When IrCl3 adsorbed on Zn-precovered Ir(111) with 15.5 Zn atoms per nm² (1.03 nm² surface supercell) is calculated with rev-vdW-DF2 (remark: it may split as it lands), the Bader charge on the adsorbate (net) is -1.21 e, the adsorption-induced work function change is 1.14 eV and the highest harmonic vibrational frequency of the adsorbate is 326 1/cm. When atomic hydrogen adsorbed on molybdenum (321) with bromine preadsorbed at 6.3 atoms/nm² (1.11 nm² surface supercell) is calculated with rev-vdW-DF2, the Bader charge on the adsorbate (net) is -0.42 e, the adsorption-induced work function change is -0.01 eV and the highest harmonic vibrational frequency of the adsorbate is 1136 1/cm. When NH2NH adsorbed on Ru(10-15) already carrying 5.9 C2H5 adsorbates per square nanometre (1.35 nm² surface supercell) is calculated with rev-vdW-DF2 (remark: the layer rearranges into a higher form than its reference, and a lower one may exist; the layer has a lower arrangement that the search missed; the search may have missed a lower arrangement of the layer), the Bader charge on the adsorbate (net) is -0.32 e, the adsorption-induced work function change is -0.46 eV and the highest harmonic vibrational frequency of the adsorbate is 3318 1/cm.